Calculated properties

Au3SnAs7 (No. 11) / r²SCAN / magnetic moment: 0.00 μB/atom